- gas-phase GeCl3(NiPr2) fragmenting into GeCl2(NiPr2) and atomic chlorine: B2GP-PLYP-D3(BJ)//ωB97X-D3(BJ) (remark: not checked against measurements) energy required to break the bond at T = 0 K 3.76 eV
- the gas-phase dissociation TaCl4(SMe) → TaCl3(SMe) + Cl: B2GP-PLYP-D3(BJ)//ωB97X-D3(BJ) (remark: not checked against measurements) energy required to break the bond at T = 0 K 3.74 eV
- the gas-phase dissociation InMe2Br → InMe2 + Br: r²SCAN-D4//ωB97X-D3(BJ) (remark: not checked against measurements) energy required to break the bond at T = 0 K 3.80 eV
- gas-phase dissociation TaCl4(OiPr) → TaCl4 + OiPr: B2GP-PLYP-D3(BJ)//ωB97X-D3(BJ) (remark: not checked against measurements) energy required to break the bond at T = 0 K 4.45 eV
- the gas-phase dissociation CH2BrI → CH2Br + I: B2GP-PLYP-D3(BJ)//ωB97X-D3(BJ) (remark: not checked against measurements) energy required to break the bond at T = 0 K 2.10 eV
- Os(OH)2 → Os(OH) + OH (gas phase): CCSD(T)//ωB97X-D3(BJ) (remark: not checked against measurements; a ground state's spin is unsure) energy required to break the bond at T = 0 K 4.29 eV
- gas-phase dissociation Si(nBu)Cl2 → Si(nBu)Cl + Cl: PBE0-D3(BJ)//ωB97X-D3(BJ) (remark: not checked against measurements) energy required to break the bond at T = 0 K 3.52 eV
- C2F5Br → CF2Br + CF3 (gas phase), parent molecule: bromopentafluoroethane: CCSD(T)//ωB97X-D3(BJ) (remark: not checked against measurements) energy required to break the bond at T = 0 K 3.98 eV